Simulation summary

At the LDA level, Cu3AgCo2 (Pm) (remark: doubtful: it includes the strain energy of another functional's geometry) shows a formation energy of 0.2 eV atom⁻¹. At the PET-OMat-S (machine-learned potential) level, GeSi2N4 (Pm) shows a formation energy of -0.8 eV atom⁻¹. At the PET-OMAD-S (machine-learned potential) level, InSc4YN6 (C2/m) shows a formation energy of -1.6 eV atom⁻¹. In the lab, Ta5Si3 (I4/mcm) shows a formation enthalpy of -334.9 kJ/mol. According to GGA-PBEsol, α-Ta5Si3 (I4/mcm) (Fmmm symmetry prior to relaxation) has a formation energy of -0.7 eV atom⁻¹. According to GGA-PBE, ReVHf (Imma) (remark: doubtful: it includes the strain energy of another functional's geometry) has a formation energy of -0.4 eV atom⁻¹. According to GGA-PBEsol, Fe3CoB4 (C222) has a formation energy of -0.4 eV atom⁻¹. According to GGA-PBE, V4C3N (Pm-3m) (remark: doubtful: it includes the strain energy of another functional's geometry) has a formation energy of -0.6 eV atom⁻¹. At the PET-MAD-S 1.6 (machine-learned potential) level, InLi4Ge (P-6m2) shows a formation energy of -0.3 eV atom⁻¹. At the GGA-PBEsol level, ScMgS2I (I-4m2) shows a formation energy of -1.4 eV atom⁻¹. At the GGA-PBE level, Zr3Hf2N5 (R-3m) shows a formation energy of -1.8 eV atom⁻¹. At the GGA-PBE level, TaBiO4 (Cmmm) shows a formation energy of -2.1 eV atom⁻¹. At the PET-OMat-S (machine-learned potential) level, RuHfN (Pm) shows a formation energy of -0.6 eV atom⁻¹.